Q: What does DFT-r2SCAN give for one H atom captured by the Zr monovacancy in ZrC [Fm3̄m] (H next to 5 Zr, host C displaced off the lattice sites)?
A: The partial charge on hydrogen from Bader analysis is -0.70 e and the QTAIM atomic basin volume of H is 8.6 Å³.

Task: estimate the RPBE//rev-vdW-DF2 result for the reaction N2H4* → 2 NH2* on Ir(111) precovered with 3.9 NH per nm² (1.03 nm² cell) (remark: the layer has a lower arrangement that the search missed; the search may have missed a lower arrangement of the layer; any barrier to entering the layer is left out).
Answer: transition-state energy referenced to the vapour-phase reactant 0.15 eV

Q: What does r2SCAN+rVV10 give for initially bare anatase TiO2(101), after adsorbing 7.8 HBr per nm² (1.16 nm² cell) (remark: a rebuilt layer, which a real surface needn't reach)?
A: The mean net atomic charge (Bader) of added H with 1 O neighbours is 0.63 e and the mean H-O bond distance for added H coordinated to 1 O is 0.980 Å.

Task: estimate the DFT-r2SCAN result for a Ga atom (bonded to 4 O; 3.30 Å from the defect) at an O vacancy (charge +2; the missing O was bonded to 1 In and 1 Ga; nearest metals In at 2.4 Å, Ga at 2.5 Å, In at 3.0 Å, Ga at 3.3 Å and Zn at 3.3 Å) in amorphous InGaZnO₄ with a low mass density of 4.75 g cm⁻³ (remark: such values missed their lab check; a learned potential made the glass; includes a lasting rearrangement of the glass).
Answer: NQCC C_Q for Ga-71 28.4 MHz and EFG tensor asymmetry 0.71